According to HSE06, the vacancy–Si complex (VO–SiY) in bixbyite Y<sub>2</sub>O<sub>3</sub> (charge 0, spin 1/2, on the Y site with 6 O at a mean 2.28 Å, about C1 symmetry, nucleus: O with 4 Y at 2.24 to 2.31 Å, 3.48 Å from the atom with the most spin) (remark: this charge is never the stable one) has a N<sub>p</sub>↑ − N<sub>p</sub>↓ in the atom's PAW sphere of 0.013 electrons.

According to HSE06, a Pd atom occupying an Al lattice site (PdAl) in AlN (charge +2, spin 1/2, about Cs symmetry, nucleus: N with 3 Al at 1.90 to 1.95 Å and 1 Pd at 1.98 Å, 1.98 Å from the atom with the most spin, mean of 2 alike) has a N<sub>p</sub>↑ − N<sub>p</sub>↓ in the atom's PAW sphere of 0.172 electrons.

At the HSE06 level, Pd on Zr's site in monoclinic ZrO2 [P21/c] (charge -3, spin 1/2, about C1 symmetry, nucleus: O with 3 Zr at 2.06 to 2.20 Å and 1 Pd at 2.12 Å, 2.12 Å from the atom with the most spin) shows a N<sub>p</sub>↑ − N<sub>p</sub>↓ in the atom's PAW sphere of 0.024 electrons.

According to HSE06, Ga on Ge's site next to Si on Ge's site in rutile GeO2 [P42/mnm] (charge 0, spin 1/2, about Cs symmetry, nucleus: O with 1 Si at 1.83 Å and 2 Ge at 1.92 Å, 2.51 Å from the atom with the most spin, mean of 2 alike) has a N<sub>p</sub>↑ − N<sub>p</sub>↓ in the atom's PAW sphere of 0.052 electrons.

At the HSE06 level, the Hf–F complex (HfAl–FO) in α-Al<sub>2</sub>O<sub>3</sub> [R-3c] (charge -1, spin 1/2, about C1 symmetry, nucleus: O with 3 Al at 1.82 to 1.99 Å and 1 Hf at 2.12 Å, 2.12 Å from the atom with the most spin) shows a N<sub>p</sub>↑ − N<sub>p</sub>↓ in the atom's PAW sphere of 0.020 electrons.

At the HSE06 level, an Os atom occupying a Hf lattice site (OsHf) in m-HfO<sub>2</sub> (charge +2, spin 1, about C1 symmetry, nucleus: O with 1 Os at 1.93 Å and 2 Hf at 2.17 to 2.19 Å, 1.93 Å from the atom with the most spin) shows a N<sub>p</sub>↑ − N<sub>p</sub>↓ in the atom's PAW sphere of 0.133 electrons.

According to HSE06, the Zn–Li complex (ZnGa–LiGa) in GaN (charge -1, spin 1, about Cs symmetry, nucleus: N with 2 Ga at 1.92 Å, 1 Zn at 2.00 Å and 1 Li at 2.19 Å, 3.56 Å from the atom with the most spin) has a N<sub>p</sub>↑ − N<sub>p</sub>↓ in the atom's PAW sphere of 0.512 electrons.

At the HSE06 level, the N–Al complex (NB–AlB) in h-BN (at the measured lattice, charge -1, spin 1/2, about C1 symmetry, nucleus: N with 2 B at 1.41 Å and 1 Al at 1.80 Å, 3.4 Å from the atom with the most spin) (remark: this charge is never the stable one; a lower, rearranged state exists) shows a N<sub>p</sub>↑ − N<sub>p</sub>↓ in the atom's PAW sphere of 0.030 electrons.

According to HSE06, vanadium (V, which isn't a vacancy) on Ti's site in rutile TiO2 [P42/mnm] (charge -1, spin 1, about D2h symmetry, nucleus: O with 2 Ti at 1.89 to 1.92 Å and 1 V at 2.01 Å, 2.01 Å from the atom with the most spin, mean of 4 alike) has a N<sub>p</sub>↑ − N<sub>p</sub>↓ in the atom's PAW sphere of -0.003 electrons.

At the HSE06 level, a Na atom occupying a Mg lattice site (NaMg) in MgO (charge 0, spin 1/2, about Cs symmetry, nucleus: O with 6 Mg at 2.09 to 2.13 Å, 2.9 Å from the atom with the most spin, mean of 2 alike) (remark: HSE06, which gave the structure, may spread the hole too far; its structure isn't quite that of the measured centre) shows a N<sub>p</sub>↑ − N<sub>p</sub>↓ in the atom's PAW sphere of 0.038 electrons.

At the HSE06 level, the Li–Mg complex (Li<sub>i</sub>–Mg<sub>Si</sub>) in α-quartz SiO<sub>2</sub> [P3<sub>2</sub>21] (charge 0, spin 1/2, about C1 symmetry, nucleus: O with 1 Si at 1.67 Å and 1 Mg at 1.99 Å, with the most spin) shows a N<sub>p</sub>↑ − N<sub>p</sub>↓ in the atom's PAW sphere of 0.692 electrons.

According to HSE06, the Ti–Mg complex (TiHf–MgHf) in ordered Hf<sub>0.5</sub>Zr<sub>0.5</sub>O<sub>2</sub> [Pc] (polar orthorhombic phase, Hf and Zr in alternate (001) planes, charge -1, spin 1/2, about C1 symmetry, nucleus: O with 2 Zr at 2.04 to 2.15 Å and 1 Hf at 2.15 Å, 2.81 Å from the atom with the most spin) (remark: this charge is never the stable one) has a N<sub>p</sub>↑ − N<sub>p</sub>↓ in the atom's PAW sphere of 0.020 electrons.